Q: What does HSE03 give for InAg (Pmma)?
A: The calculated E_gap is 0.00 eV.

Q: What does DFT-HSE06 give for a thin (110)-oriented layer of MgMnAu2 (t ≈ 9 Å, outermost Mg atoms replaced with Cd)?
A: The calculated E_gap is 0.00 eV.

Task: estimate the DFT-r2SCAN result for the (110) surface of TiPt2CuAl2 (P2/m) (3.8 Å film).
Answer: calculated E_gap 0.00 eV

Q: What does HSE06+D3 give for an atomically thin sheet of SrS2O6 (#146) (4 ML) (remark: doubtful: the cells may differ in a second way, such as a distortion that only some of them made, so their differences needn't come from the stated change)?
A: The calculated E_gap is 7.12 eV.

Q: What does DFT-HSE06 give for the Ca2Pd6Sb3 (10-10) surface (#189) (19.7 Å slab)?
A: The calculated E_gap is 0.00 eV.

Task: estimate the DFT-HSE06 result for the NbMo4 (100) surface (#87) (10.6 Å slab).
Answer: calculated E_gap 0.00 eV

Task: estimate the DFT-PBEsol result for the BaAs2P (001) surface (#12) (13.5 Å slab).
Answer: calculated E_gap 0.29 eV

Task: estimate the GW (G₀W₀@PBEsol) result for an atomically thin sheet of LaTlI (#164) (2 ML).
Answer: calculated E_gap 0.48 eV